Computed values

Q: What does GGA-PBEsol give for MnIn₁₇Al₁₈P₃₆ [No. 6]?
A: The ΔHf is -0.36 eV atom⁻¹.

Task: estimate the r²SCAN+rVV10 result for Ba2TiO4 [I4/mmm].
Answer: density 6.06 g/cm3, energy above the lowest-energy combination of other phases -10 meV atom⁻¹ and energy of cohesion 6.31 eV atom⁻¹
Experiment gives Ba2TiO4 (P21/c) a density of 5.3 g/cm³ (pycnometric).

Q: What does r²SCAN give for the (100) surface of BaLaTe₄ [No. 51]?
A: The γ_surf is 0.25 J/m².

Task: estimate the r²SCAN result for the (100) surface of Ti₆PtZn [No. 200] (remark: on the Ti2Zn side of (100)).
Answer: r²SCAN barrier height Eb for dissociative chemisorption of gaseous N₂ 0.00 eV

Task: estimate the r²SCAN result for Heusler Ni2TiGa [Fm-3m].
Answer: rms Fermi velocity 3.07 10⁵ m/s, a-axis plasma frequency 4.11 eV, intraband plasma frequency for b-axis polarisation 4.11 eV and plasma frequency for light polarized along c 4.11 eV

Q: What does r²SCAN+rVV10 give for Ba₂SnTe₃ [No. 62]?
A: The B0 is 30 GPa.

Q: What does the study of a defect in HSE06 (with r²SCAN+rVV10's lattice and size correction) give for Ge-site Mn in orthorhombic GeS [No. 62]?
A: The HSE06 acceptor ionisation energy of the defect, measured from the top of the valence band is 1.55 eV and the HSE06 energy separation between the deepest defect level and the nearest band edge is 0.14 eV.

Q: What does r²SCAN+rVV10 give for Mg₃Pd₄In₂ [No. 166]?
A: The net magnetic moment μ is 0.00 Bohr magnetons per atom.

Task: estimate the r²SCAN result for the (100) surface of Mn₃Co₄Al [No. 139].
Answer: γ_surf 2.38 J/m²

Q: What does r²SCAN+rVV10 give for ordered Ga₀.₈₇₅Al₀.₁₂₅As [No. 216]?
A: The B0 is 75 GPa.

Task: estimate the r²SCAN+rVV10 result for Sr2Pd2Bi3 [C2/m].
Answer: net magnetic moment μ 0.00 Bohr magnetons per atom

Task: estimate the B3LYP result for PdZn₈In₇P₈S₈ [No. 160].
Answer: net magnetic moment μ 0.00 Bohr magnetons per atom